crystal & symmetry & system & method & result \\
\hline
Mn2FeGe3 & Cmmm & - & r2SCAN meta-GGA & D(E) averaged from about 0.2 eV below to about 0.2 eV above E$_F$ 0.388 states/eV per atom; near-E$_F$ spin polarization -10.36 %; Voigt–Reuss–Hill shear modulus 83.32 GPa; Hill-averaged Young's modulus 203.7 GPa; largest atomic spin magnetic moment 2.493 Bohr magnetons; μ$_{orb}$ of the most magnetic element 0.025 Bohr magnetons \\
Sc4CoPd2Zn & R-3m & - & r²SCAN+rVV10 & D(E) averaged from about 0.2 eV below to about 0.2 eV above E$_F$ 0.564 states/eV per atom \\
Ag$_4$CdAs$_2$ & R$\bar{3}$m & fixed MgAg$_4$As$_2$ cell & vdW-DF-cx & D(E) averaged from about 0.2 eV below to about 0.2 eV above E$_F$ 0.212 states/eV per atom \\
Zn$_2$RuTi$_3$ & P4/mmm & uniaxial strain ∥ [001]: +3% & DFT (PBEsol) & D(E) averaged from about 0.2 eV below to about 0.2 eV above E$_F$ 0.484 states/eV per atom; E$_{strained}$ − E$_{unstrained}$ 3.272 meV per atom; uniaxial stress (tension positive) 2.493 GPa \\